Simulation summary

Compound  Space group  Case  Functional  Remark  Result
Cd3ZnS2Se2  Cm  (010) surface, 4.2 Å film  PBE  -  ionization potential 5.90 eV
TiRuNiAl intermetallic  P4mm, #99  (1 1 0) surface, 10.7 Å film  r2SCAN  doubtful: it includes the strain energy of another functional's geometry  surface energy 2.03 J/m²
gallium(II) sulfide (GaS)  R-3m, #166  isolated sheet, 2 layers  LDA  -  electron affinity 4.08 eV
ZrTiNO  R3m, #160  neutral Ti on the Zr site, 28-atom cell, from the pure elements  LAK  doubtful: it includes the strain energy of another functional's geometry  defect formation energy -0.15 eV